formula	symmetry	functional	one-third of the trace of the high-frequency dielectric tensor	n_avg (long-wavelength limit, mean over directions)
AlGaSe5	I-4	r²SCAN	8.644	2.940